Compound, System, Functional, Remark, Result
reduced-density amorphous InGaZnO4 (ρ = 4.75 g cm⁻³), "O atom (bonded to 1 In, 1 Ga and 1 Zn; 3.56 Å from the defect) at interstitial H (charge -1; as H on metal; nearest metals Ga at 1.6 Å, In at 2.6 Å, Zn at 2.7 Å, In at 3.4 Å and Ga at 3.6 Å)", HSE06 on r²SCAN geometries, such values missed their lab check; a learned potential made the glass; usually not the lowest form at this charge, quadrupole coupling C_Q of ¹⁷O 6.41 MHz
amorphous InGaZnO_x (In/Ga/Zn molar ratio 4/2/3), "O atom (bonded to 2 In, 1 Ga and 1 Zn; 3.62 Å from the defect) at interstitial H (charge +1; as a hydroxyl; nearest metals Ga at 2.3 Å, Zn at 2.4 Å, Ga at 2.8 Å, In at 3.1 Å and Zn at 3.2 Å)", DFT-r2SCAN, such values missed their lab check; a learned potential made the glass, quadrupole coupling C_Q of ¹⁷O -1.85 MHz; field-gradient asymmetry η 0.69